First-principles data

We ran PBE0-D3(BJ)/SMD//B3LYP-D4 on the reaction of HBr with Al(OH)₂(NH₂)(H₂O) in water to give NH₃ and AlBr(OH)₂(H₂O) (solutes in molecular (undissociated) form, 1 M in pure water, implicit solvation only) (remark: checked against only a few measurements) and found that its G(products) − G(reactants) at 25 °C is -12.8 kJ/mol.
We ran DLPNO-CCSD(T)/CBS//B3LYP-D4 plus ωB97M-V/SMD solvation on the aqueous reaction HF + Sc(OH)2(NHScCl2(H2O))(H2O) → Sc(OH)2(NH2)(H2O) + ScFCl2(H2O) (undissociated molecules at 1 mol/L in pure water, no explicit solvent) (remark: checked against only a few measurements; the continuum hydrates HF too weakly) and found that its G(products) − G(reactants) at 25 °C is -98.5 kJ/mol.
When the aqueous reaction H3PO4 + Ti(OH)3(OSiF3) → SiF3(OP(O)(OH)2) + Ti(OH)4 (undissociated molecules at 1 mol/L in pure water, no explicit solvent) is calculated with DLPNO-CCSD(T)/CBS//B3LYP-D4 plus ωB97M-V/SMD solvation (remark: checked against only a few measurements), the G(products) − G(reactants) at 25 °C is 41.2 kJ/mol.
We ran DLPNO-CCSD(T)/CBS//B3LYP-D4 plus ωB97M-V/SMD solvation on the reaction of SiF₂(NHSiH₃)₂ with H₂O₂ in water to give SiH₃(NH₂) and SiF₂(OOH)(NHSiH₃) (solutes in molecular (undissociated) form, 1 M in pure water, implicit solvation only) (remark: checked against only a few measurements) and found that its G(products) − G(reactants) at 25 °C is -2.1 kJ/mol.
When the reaction of SiH(NH₂)₂(SiH₃) with H₂O₂ in water to give SiH(NH₂)₂(OSiH₃) and H₂O (solutes in molecular (undissociated) form, 1 M in pure water, implicit solvation only) is calculated with PBE0-D3(BJ)/SMD//B3LYP-D4 (remark: checked against only a few measurements), the G(products) − G(reactants) at 25 °C is -517.7 kJ/mol.
We ran r2SCAN-D4/SMD//B3LYP-D4 on the solution-phase reaction SiF₃(Ge(GeH₃)₃) + H₂O₂ → SiF₃(OGe(GeH₃)₃) + H₂O (solvent: water) (solutes in molecular (undissociated) form, 1 M in pure water, implicit solvation only) (remark: checked against only a few measurements) and found that its G(products) − G(reactants) at 25 °C is -443.6 kJ/mol.
When the aqueous reaction H15FSi10 (SMILES F[Si]12[SiH2][SiH]3[SiH2][SiH]([SiH2][SiH]([SiH2]3)[SiH2]1)[SiH2]2) + S(O)2(OH)(OOH) → H15FOSi10 (SMILES F[Si]12O[SiH2][SiH]3[SiH2][SiH]([SiH2][SiH]([SiH2]3)[SiH2]1)[SiH2]2) + H2SO4 (solutes in molecular (undissociated) form, 1 M in pure water, implicit solvation only) is calculated with DLPNO-CCSD(T)/CBS//B3LYP-D4 plus ωB97M-V/SMD solvation (remark: checked against only a few measurements), the G(products) − G(reactants) at 25 °C is -525.7 kJ/mol.
We ran ωB97M-V/C-PCM//B3LYP-D4 on the aqueous reaction NH2OH + Si2H6 → SiH2(ONH2)(SiH3) + H2 (undissociated molecules at 1 mol/L in pure water, no explicit solvent) (remark: checked against only a few measurements) and found that its G(products) − G(reactants) at 25 °C is -44.3 kJ/mol.
We ran ωB97M-V/SMD//B3LYP-D4 on the reaction in water from reactants H₃PO₄ and SiH(OH)(GeH₃)₂ to products H₂O and P(O)(OH)₂(OSiH(GeH₃)₂) (solutes in molecular (undissociated) form, 1 M in pure water, implicit solvation only) (remark: checked against only a few measurements) and found that its G(products) − G(reactants) at 25 °C is 3.0 kJ/mol and its electronic energy difference ΔEel (products minus reactants) is -20.2 kJ/mol.
When the aqueous reaction HF + SiF3(SbH2) → SiF4 + SbH3 (undissociated molecules at 1 mol/L in pure water, no explicit solvent) is calculated with ωB97M-V/C-PCM//B3LYP-D4 (remark: checked against only a few measurements), the G(products) − G(reactants) at 25 °C is -104.3 kJ/mol.
When the aqueous reaction CH3C(O)OOH + H12Si6 (SMILES [SiH2]1[SiH2][SiH2][SiH2][SiH2][SiH2]1) → CH3COOH + H12OSi6 (SMILES O1[SiH2][SiH2][SiH2][SiH2][SiH2][SiH2]1) (solutes in molecular (undissociated) form, 1 M in pure water, implicit solvation only) is calculated with PBE0-D3(BJ)/SMD//B3LYP-D4 (remark: checked against only a few measurements), the G(products) − G(reactants) at 25 °C is -451.8 kJ/mol.
We ran LC-ωPBE-D3(BJ)/SMD//B3LYP-D4 on the reaction of H₃PO₄ with HfF₃(NH₂) in water to give NH₃ and P(O)(OH)₂(OHfF₃) (solutes in molecular (undissociated) form, 1 M in pure water, implicit solvation only) (remark: checked against only a few measurements) and found that its G(products) − G(reactants) at 25 °C is -84.5 kJ/mol.
When the step Si(OH)₂(NH₂)(N(SiH₃)₂) + H₂O₂ → Si(OH)₂(NH₂)(OOH) + SiH₃(NHSiH₃) in aqueous medium (solutes in molecular (undissociated) form, 1 M in pure water, implicit solvation only) is calculated with PBE0-D3(BJ)/SMD//B3LYP-D4 (remark: checked against only a few measurements), the G(products) − G(reactants) at 25 °C is -16.1 kJ/mol.
When the aqueous reaction H3PO4 + Ge(OH)2(GeH3)(OGeH3) → P(O)(OH)2(OGe(OH)2(GeH3)) + GeH3(OH) (undissociated molecules at 1 mol/L in pure water, no explicit solvent) is calculated with PBE0-D3(BJ)/SMD//B3LYP-D4 (remark: checked against only a few measurements), the G(products) − G(reactants) at 25 °C is -12.4 kJ/mol.
We ran ωB97M-V/SMD//B3LYP-D4 on the reaction of HOCl with Si(GeH₃)₄ in water to give HCl and Si(GeH₃)₃(OGeH₃) (solutes in molecular (undissociated) form, 1 M in pure water, implicit solvation only) (remark: checked against only a few measurements) and found that its G(products) − G(reactants) at 25 °C is -314.3 kJ/mol and its electronic energy difference ΔEel (products minus reactants) is -315.9 kJ/mol.
When the reaction of HCl with Ge(OH)(OGeOH) in water to give GeCl(OH) and Ge(OH)₂ (solutes in molecular (undissociated) form, 1 M in pure water, implicit solvation only) is calculated with ωB97M-V/C-PCM//B3LYP-D4 (remark: checked against only a few measurements), the G(products) − G(reactants) at 25 °C is -33.1 kJ/mol.
We ran LC-ωPBE-D3(BJ)/SMD//B3LYP-D4 on the aqueous reaction CH3C(O)OOH + SiF3(SiF3) → CH3COOH + SiF3(OSiF3) (undissociated molecules at 1 mol/L in pure water, no explicit solvent) (remark: checked against only a few measurements) and found that its G(products) − G(reactants) at 25 °C is -574.8 kJ/mol.
When the reaction of S(O)₂(OH)(OOH) with SiH(SiH₃)(OSiH₃)₂ in water to give H₂SO₄ and SiH(OSiH₃)₃ (solutes in molecular (undissociated) form, 1 M in pure water, implicit solvation only) is calculated with DLPNO-CCSD(T)/CBS//B3LYP-D4 plus ωB97M-V/SMD solvation (remark: checked against only a few measurements), the G(products) − G(reactants) at 25 °C is -581.8 kJ/mol.
When the reaction of H₂O₂ with Si(OH)₃(SiH₂SiH₃) in water to give H₂O and Si(OH)₃(OSiH₂SiH₃) (solutes in molecular (undissociated) form, 1 M in pure water, implicit solvation only) is calculated with LC-ωPBE-D3(BJ)/SMD//B3LYP-D4 (remark: checked against only a few measurements), the G(products) − G(reactants) at 25 °C is -523.1 kJ/mol.
When the reaction CH₃C(O)OOH + Si(OH)₃(Si(GeH₃)₂(SiH₃)) → CH₃COOH + Si(OH)₃(OSi(GeH₃)₂(SiH₃)) in aqueous solution (solutes in molecular (undissociated) form, 1 M in pure water, implicit solvation only) is calculated with LC-ωPBE-D3(BJ)/SMD//B3LYP-D4 (remark: checked against only a few measurements), the G(products) − G(reactants) at 25 °C is -505.7 kJ/mol.
When the reaction of Si(OH)(NH₂)₂(OSiH₃) with H₂O₂ in water to give Si(OH)(NH₂)₂(OOH) and SiH₃(OH) (solutes in molecular (undissociated) form, 1 M in pure water, implicit solvation only) is calculated with ωB97M-V/C-PCM//B3LYP-D4 (remark: checked against only a few measurements), the G(products) − G(reactants) at 25 °C is 25.0 kJ/mol.
We ran DLPNO-CCSD(T)/CBS//B3LYP-D4 plus ωB97M-V/SMD solvation on the reaction of S(O)₂(OH)(OOH) with SiH(OH)₂(SiH₃) in water to give H₂SO₄ and SiH(OH)₂(OSiH₃) (solutes in molecular (undissociated) form, 1 M in pure water, implicit solvation only) (remark: checked against only a few measurements) and found that its G(products) − G(reactants) at 25 °C is -579.2 kJ/mol.
We ran ωB97M-V/C-PCM//B3LYP-D4 on the conversion of [Si(OH)₃(SiH₂BH₃)]⁻ and H₂O to [SiH₃(BH₃)]⁻ and Si(OH)₄ in water (solutes in molecular (undissociated) form, 1 M in pure water, implicit solvation only) (remark: checked against only a few measurements) and found that its G(products) − G(reactants) at 25 °C is -131.2 kJ/mol.
When the reaction of HOCl with GeH₂(SiH₃)₂ in water to give HCl and GeH(OH)(SiH₃)₂ (solutes in molecular (undissociated) form, 1 M in pure water, implicit solvation only) is calculated with r2SCAN-D4/SMD//B3LYP-D4 (remark: checked against only a few measurements), the G(products) − G(reactants) at 25 °C is -261.0 kJ/mol.
We ran ωB97M-V/C-PCM//B3LYP-D4 on the aqueous reaction HCl + Al(OH)2(NHAlF(OH)(H2O))(H2O) → Al(OH)2(NH2)(H2O) + AlFCl(OH)(H2O) (undissociated molecules at 1 mol/L in pure water, no explicit solvent) (remark: checked against only a few measurements) and found that its G(products) − G(reactants) at 25 °C is -57.5 kJ/mol.
When the reaction of HF with Si(OH)₃(CF₃) in water to give CHF₃ and SiF(OH)₃ (solutes in molecular (undissociated) form, 1 M in pure water, implicit solvation only) is calculated with DLPNO-CCSD(T)/CBS//B3LYP-D4 plus ωB97M-V/SMD solvation (remark: checked against only a few measurements; the continuum hydrates HF too weakly), the G(products) − G(reactants) at 25 °C is -173.7 kJ/mol.
We ran r2SCAN-D4/SMD//B3LYP-D4 on the aqueous reaction HF + Sn(OH)3(OSnF3) → SnF4 + Sn(OH)4 (undissociated molecules at 1 mol/L in pure water, no explicit solvent) (remark: checked against only a few measurements; the continuum hydrates HF too weakly) and found that its G(products) − G(reactants) at 25 °C is -11.1 kJ/mol.
When the reaction of H₂O with Hf(OH)₃(NHHfF₃) in water to give Hf(OH)₃(NH₂) and HfF₃(OH) (solutes in molecular (undissociated) form, 1 M in pure water, implicit solvation only) is calculated with ωB97M-V/SMD//B3LYP-D4 (remark: checked against only a few measurements), the G(products) − G(reactants) at 25 °C is -58.1 kJ/mol and the electronic energy difference ΔEel (products minus reactants) is -32.0 kJ/mol.
We ran PBE0-D3(BJ)/SMD//B3LYP-D4 on the aqueous reaction H3PO4 + TiF3(NH2) → NH3 + TiF3(OP(O)(OH)2) (undissociated molecules at 1 mol/L in pure water, no explicit solvent) (remark: checked against only a few measurements) and found that its G(products) − G(reactants) at 25 °C is -42.9 kJ/mol.
We ran LC-ωPBE-D3(BJ)/SMD//B3LYP-D4 on the aqueous reaction H2O2 + Si(OH)3(Si(GeH3)2(SiH3)) → H2O + Si(OH)3(OSi(GeH3)2(SiH3)) (undissociated molecules at 1 mol/L in pure water, no explicit solvent) (remark: checked against only a few measurements) and found that its G(products) − G(reactants) at 25 °C is -501.4 kJ/mol.
When the reaction of Br₂ with AlCl₂(NH₂)(H₂O) in water to give NH₂Br and AlBrCl₂(H₂O) (solutes in molecular (undissociated) form, 1 M in pure water, implicit solvation only) is calculated with r2SCAN-D4/SMD//B3LYP-D4 (remark: checked against only a few measurements), the G(products) − G(reactants) at 25 °C is 55.3 kJ/mol.
We ran ωB97M-V/SMD//B3LYP-D4 on the reaction of HCl with HfF₃(NH₂) in water to give NH₃ and HfF₃Cl (solutes in molecular (undissociated) form, 1 M in pure water, implicit solvation only) (remark: checked against only a few measurements) and found that its G(products) − G(reactants) at 25 °C is -85.4 kJ/mol and its electronic energy difference ΔEel (products minus reactants) is -95.5 kJ/mol.